Simulation summary

Calculations on a Tl$_2$NiSnTe$_4$(100) slab (No. 121) (d$_{slab}$ = 4.2 Å) with PBEsol yield a mean distance to the nearest neighbour of 2.745 Å, a distance between the film's outermost nuclei of 2.836 Å and a shortest distance between two atoms of 2.546 Å.

Calculations on a FeCo(010) slab (No. 65) (d$_{slab}$ = 16.2 Å) with PBE yield a mean distance to the nearest neighbour of 2.431 Å, a distance between the film's outermost nuclei of 14.24 Å and a shortest distance between two atoms of 2.379 Å.

With PBEsol, we obtain for a Cu3Au-type PdAu$_3$(111) slab (d$_{slab}$ = 7.0 Å) a mean distance to the nearest neighbour of 2.827 Å, a distance between the film's outermost nuclei of 4.673 Å and a shortest distance between two atoms of 2.811 Å.

With PBE, we obtain for an ordered Ta$_{0.5}$Nb$_{0.5}$P(010) slab (No. 44) (d$_{slab}$ = 8.4 Å) a mean distance to the nearest neighbour of 2.474 Å, a distance between the film's outermost nuclei of 6.714 Å and a shortest distance between two atoms of 2.383 Å.

With PBEsol, we obtain for the (11-20) surface of AgGaNBr (R3m) (8.3 Å film) a mean distance to the nearest neighbour of 2.082 Å, a distance between the film's outermost nuclei of 9.955 Å and a shortest distance between two atoms of 1.854 Å.

With PBE, we obtain for a Cu$_2$Zn(100) slab (No. 12) (d$_{slab}$ = 15.7 Å) a mean distance to the nearest neighbour of 2.556 Å, a distance between the film's outermost nuclei of 14.31 Å and a shortest distance between two atoms of 2.486 Å.

With PBE, we obtain for an ilmenite-type ZnTiO$_3$(0001) slab (d$_{slab}$ = 14.1 Å) a mean distance to the nearest neighbour of 1.907 Å, a distance between the film's outermost nuclei of 12.13 Å and a shortest distance between two atoms of 1.865 Å.

With PBE+D3(BJ), we obtain for an atomically thin sheet of GeSe$_2$ (No. 164) (4-layer slab) a mean distance to the nearest neighbour of 2.573 Å, a height between the outermost atoms of 20.99 Å and a mean spacing of the layers of 5.982 Å.

Calculations on a cubic CdS(110) slab (No. 216) (d$_{slab}$ = 12.4 Å) with PBEsol yield a mean distance to the nearest neighbour of 2.478 Å, a distance between the film's outermost nuclei of 10.63 Å and a shortest distance between two atoms of 2.445 Å.

With PBE, we obtain for LiCd3 (Pm-3m) (remark: doubtful) a mean distance to the nearest neighbour of 3.086 Å and a mean distance from Li to its 12 nearest neighbours of 3.086 Å.

Calculations on an ordered KCl$_{0.5}$Br$_{0.5}$(110) slab (No. 123) (d$_{slab}$ = 6.6 Å) with PBE yield a mean distance to the nearest neighbour of 3.196 Å, a distance between the film's outermost nuclei of 3.486 Å and a shortest distance between two atoms of 3.112 Å.

With PBEsol, we obtain for a MgAgAs-type LuNiSb(110) slab (d$_{slab}$ = 4.4 Å) a mean distance to the nearest neighbour of 2.492 Å, a distance between the film's outermost nuclei of 2.317 Å and a shortest distance between two atoms of 2.422 Å.

With PBEsol, we obtain for a BaSrZrTiO$_6$(100) slab (No. 82) (d$_{slab}$ = 5.7 Å) a mean distance to the nearest neighbour of 2.016 Å, a distance between the film's outermost nuclei of 4.819 Å and a shortest distance between two atoms of 1.764 Å.

With PBEsol, we obtain for an orthorhombic NiGe(001) slab (No. 62) (d$_{slab}$ = 8.6 Å) a mean distance to the nearest neighbour of 2.333 Å, a distance between the film's outermost nuclei of 7.458 Å and a shortest distance between two atoms of 2.323 Å.

Calculations on an ordered Si$_{0.5}$Ge$_{0.25}$Sn$_{0.25}$(010) slab (No. 8) (d$_{slab}$ = 10.3 Å) with PBEsol yield a mean distance to the nearest neighbour of 2.527 Å, a distance between the film's outermost nuclei of 8.474 Å and a shortest distance between two atoms of 2.403 Å.

With PBEsol, we obtain for a Ta$_2$GaC MAX phase(11-20) slab (d$_{slab}$ = 6.2 Å) a mean distance to the nearest neighbour of 2.243 Å, a distance between the film's outermost nuclei of 4.614 Å and a shortest distance between two atoms of 2.051 Å.